Calculated properties

Mg2ZnO3 (space group C2/m), -1% biaxial strain parallel to (001)
functional: DFT-PBEsol
calculated min. direct gap: 2.994 eV

BaS (space group P6_3/mmc), [1-100] axis strained by +2.4%, remaining dimensions unchanged
functional: DFT-PBEsol
calculated min. direct gap: 2.286 eV
experiment: unstrained BaS (phase not stated): smallest direct gap 3.94 eV (2 K, at X)

ordered GaP0.5As0.5 (space group P3m1), 1.5 GPa
functional: DFT-PBEsol
calculated min. direct gap: 0.880 eV
experiment: GaP0.5As0.5 (alloy, F-43m): smallest direct gap 2.04 eV (polycrystal, 1e+17 carriers per cm³, 300 K, electroreflectance)

In2AlSb3 (space group P3m1)
functional: DFT-r2SCAN
calculated min. direct gap: 0.299 eV